{"formula": "β-Si3N4(0001) with 6.0 × 10¹⁴ cm⁻² OH and 6.0 × 10¹⁴ cm⁻² NH", "case": "reaction O-H* + HfCl4 → O-HfCl3* + HCl, 1.50 nm² cell, gas at 10 Pa", "xc": "transition-state theory on r2SCAN+rVV10", "remark": "this method missed its lab check on sticking probabilities; a lower path may exist; includes a surface proton's move; the slab has a lower form", "Arrhenius activation energy of the surface reaction starting from the adsorbed state at 250 °C [eV]": 1.56, "log10 of the prefactor of the reaction from the adsorbed state in s⁻¹ at 250 °C": 12.3, "base-10 logarithm of the unimolecular rate constant from the adsorbed state in s⁻¹ at 250 °C": -2.7}
{"formula": "bare Cu(111) surface", "case": "reaction [C5H7O2]* + Zr(NMe2)4 → NMe2* + [C5H7O2]Zr(NMe2)3* (Zr(NMe2)4 = tetrakis(dimethylamido)zirconium) at a full inhibitor layer of acetylacetone (enol) (bound by Hacac → C5H7O2* + ½ H2; 2.7 per nm²), 1.48 nm² cell, gas at 10 Pa", "xc": "transition-state theory on rev-vdW-DF2//r2SCAN+rVV10", "remark": "not checked against measurements; from a constrained structure, not a true saddle; with estimated vibrations", "Arrhenius activation energy of the surface reaction starting from the adsorbed state at 250 °C [eV]": 0.46, "base-10 logarithm of the unimolecular rate constant from the adsorbed state in s⁻¹ at 250 °C": 4.8, "log10(r_fwd / s⁻¹) per site at 250 °C, reverse reaction neglected": -5.3}
{"formula": "amorphous SiO2 surface bearing 4.1 OH groups per nm²", "case": "reaction O-H* + HfCp(NMe2)3 → O-Hf(C5H5)(NMe2)2* + HNMe2 (HfCp(NMe2)3 = (cyclopentadienyl)tris(dimethylamido)hafnium) at a full inhibitor layer of butyl(dimethylamino)dimethylsilane (bound by SiMe2(nBu)(NMe2) + H* → SiC6H15* + C2H7N; 2.1 per nm²), less one molecule per cell,, 1.45 nm² cell, gas at 10 Pa", "xc": "transition-state theory on r2SCAN+rVV10", "remark": "not checked against measurements; an unconfirmed saddle; one patch of a glass that a learned potential made; the slab has a lower form; with estimated vibrations", "Arrhenius activation energy of the surface reaction starting from the adsorbed state at 250 °C [eV]": 0.09, "log10 of the prefactor of the reaction from the adsorbed state in s⁻¹ at 250 °C": 11.7, "base-10 logarithm of the unimolecular rate constant from the adsorbed state in s⁻¹ at 250 °C": 10.9, "lg(k_rev/s⁻¹), T = 250 °C": 4.7, "log10 of the probability of reaction per gas-surface collision at 250 °C": -0.1}
{"formula": "bare Ru(0001)", "case": "reaction Ru(EtCp)(dmpd) → C14H19Ru* + H* (by C-H scission; Ru(EtCp)(dmpd) = (2,4-dimethylpentadienyl)(ethylcyclopentadienyl)ruthenium) at a full inhibitor layer of bis(dimethylamino)dimethylsilane (bound by SiMe2(NMe2)2 → SiC6H17N2* + ½ H2; 1.9 per nm²), less one molecule per cell,, 1.57 nm² cell, gas at 10 Pa", "xc": "transition-state theory on rev-vdW-DF2//r2SCAN+rVV10", "remark": "not checked against measurements; an unconfirmed saddle; with estimated vibrations", "Arrhenius activation energy of the surface reaction starting from the adsorbed state at 250 °C [eV]": 0.31, "base-10 logarithm of the unimolecular rate constant from the adsorbed state in s⁻¹ at 250 °C": 11.0, "lg(k_rev/s⁻¹), T = 250 °C": 5.5, "log10 of the probability of reaction per gas-surface collision at 250 °C": 0.0}
{"formula": "amorphous HfO2 surface bearing 6.7 OH groups per nm²", "case": "reaction O-H* + HfCp(NMe2)3 → O-Hf(C5H5)(NMe2)2* + HNMe2 (HfCp(NMe2)3 = (cyclopentadienyl)tris(dimethylamido)hafnium) at a full inhibitor layer of benzenethiol (bound by PhSH + OH* → C6H5S* + H2O; 4.2 per nm²), less one molecule per cell,, 1.19 nm² cell, gas at 10 Pa", "xc": "transition-state theory on HSE06-D3(BJ)//r2SCAN+rVV10", "remark": "not checked against measurements; a surface atom is drawn up, over an unknown barrier; from a constrained structure, not a true saddle; one patch of a glass that a learned potential made; the true top may be higher; with estimated vibrations", "Arrhenius activation energy of the surface reaction starting from the adsorbed state at 250 °C [eV]": 0.92, "base-10 logarithm of the unimolecular rate constant from the adsorbed state in s⁻¹ at 250 °C": -0.7, "lg(k_rev/s⁻¹), T = 250 °C": 6.8, "log10 of the probability of reaction per gas-surface collision at 250 °C": -11.7}
{"formula": "amorphous Al2O3 surface bearing 7.2 OH groups per nm²", "case": "reaction [C5H7O2]* + Ru(EtCp)2 → EtCp* + [C5H7O2]Ru(EtCp)* (Ru(EtCp)2 = bis(ethylcyclopentadienyl)ruthenium) at a full inhibitor layer of acetylacetone (enol) (bound by Hacac + OH* → C5H7O2* + H2O; 3.6 per nm²), 1.11 nm² cell, gas at 10 Pa", "xc": "transition-state theory on r2SCAN+rVV10", "remark": "not checked against measurements; a surface atom is drawn up, over an unknown barrier; crowded by its periodic images; from a constrained structure, not a true saddle; one patch of a glass that a learned potential made; the slab has a lower form; with estimated vibrations", "Arrhenius activation energy of the surface reaction starting from the adsorbed state at 250 °C [eV]": 4.29, "log10 of the prefactor of the reaction from the adsorbed state in s⁻¹ at 250 °C": 11.9, "base-10 logarithm of the unimolecular rate constant from the adsorbed state in s⁻¹ at 250 °C": -29.5}
{"formula": "bare W(110)", "case": "reaction Ru(EtCp)2 → C14H17Ru* + H* (by C-H scission; Ru(EtCp)2 = bis(ethylcyclopentadienyl)ruthenium) at a full inhibitor layer of butanethiol (bound by BuSH → C4H9* + S* + ½ H2; 2.7 per nm²), less one molecule per cell,, 1.48 nm² cell, gas at 10 Pa", "xc": "transition-state theory on optB88-vdW//r2SCAN+rVV10", "remark": "not checked against measurements; with estimated vibrations", "Arrhenius activation energy of the surface reaction starting from the adsorbed state at 250 °C [eV]": 1.18, "base-10 logarithm of the unimolecular rate constant from the adsorbed state in s⁻¹ at 250 °C": 1.7, "log10 of the probability of reaction per gas-surface collision at 250 °C": 0.0}
{"formula": "pristine (100) surface of TiN", "case": "reaction Mo(MeCp)(CO)2(NO) → O* + C8H7MoNO2* (Mo(MeCp)(CO)2(NO) = dicarbonyl(methylcyclopentadienyl)(nitrosyl)molybdenum), 1.16 nm² cell, gas at 10 Pa", "xc": "transition-state theory on rev-vdW-DF2//r2SCAN+rVV10", "remark": "this method missed its lab check on sticking probabilities", "Arrhenius activation energy of the surface reaction starting from the adsorbed state at 250 °C [eV]": 0.50, "base-10 logarithm of the unimolecular rate constant from the adsorbed state in s⁻¹ at 250 °C": 8.4, "lg(k_rev/s⁻¹), T = 250 °C": -4.1, "log10 of the probability of reaction per gas-surface collision at 250 °C": 0.0}
{"formula": "bare Mo(110) surface", "case": "reaction MoCl5 → MoCl4* + Cl* at a full inhibitor layer of trimethylamine (bound by NMe3 → C3H8N* + ½ H2; 3.3 per nm²), less one molecule per cell,, 1.54 nm² cell, gas at 10 Pa", "xc": "transition-state theory on r2SCAN+rVV10", "remark": "not checked against measurements; from a constrained structure, not a true saddle; other bonds change too; with estimated vibrations", "Arrhenius activation energy of the surface reaction starting from the adsorbed state at 400 °C [eV]": 0.51, "log10 of the prefactor of the reaction from the adsorbed state in s⁻¹ at 400 °C": 13.2, "base-10 logarithm of the unimolecular rate constant from the adsorbed state in s⁻¹ at 400 °C": 9.4, "lg(k_rev/s⁻¹), T = 400 °C": -0.7, "log10 of the probability of reaction per gas-surface collision at 400 °C": 0.0}
{"formula": "amorphous Ta2O5 surface bearing 4.7 OH groups per nm²", "case": "reaction [C2H5O]* + MoCl5 → Cl* + [C2H5O]MoCl4 at a full inhibitor layer of ethanol (bound by EtOH + OH* → C2H5O* + H2O; 4.7 per nm²), 1.27 nm² cell, gas at 10 Pa", "xc": "transition-state theory on rev-vdW-DF2//r2SCAN+rVV10", "remark": "not checked against measurements; a higher saddle may lie on the way; from a constrained structure, not a true saddle; one patch of a glass that a learned potential made; the products lie above the transition state; the slab has a lower form; the top may be a constrained point on the way into the layer; with estimated vibrations", "Arrhenius activation energy of the surface reaction starting from the adsorbed state at 400 °C [eV]": 0.24, "base-10 logarithm of the unimolecular rate constant from the adsorbed state in s⁻¹ at 400 °C": 10.4, "log10 of the probability of reaction per gas-surface collision at 400 °C": -3.8}
{"formula": "amorphous TiO2 with 4.1 OH per nm²", "case": "reaction [C2H5O]* + Ru(tmm)(CO)3 → [C2H5O]Ru(tmm)(CO)2* + CO (Ru(tmm)(CO)3 = tricarbonyl(trimethylenemethane)ruthenium) at a full inhibitor layer of ethanol (bound by EtOH + OH* → C2H5O* + H2O; 4.1 per nm²), 1.46 nm² cell, gas at 10 Pa", "xc": "transition-state theory on rev-vdW-DF2//r2SCAN+rVV10", "remark": "not checked against measurements; an unconfirmed saddle; one patch of a glass that a learned potential made; with estimated vibrations", "Arrhenius activation energy of the surface reaction starting from the adsorbed state at 250 °C [eV]": 1.70, "base-10 logarithm of the unimolecular rate constant from the adsorbed state in s⁻¹ at 250 °C": -3.6, "lg(k_rev/s⁻¹), T = 250 °C": 9.7, "log10 of the probability of reaction per gas-surface collision at 250 °C": -16.5}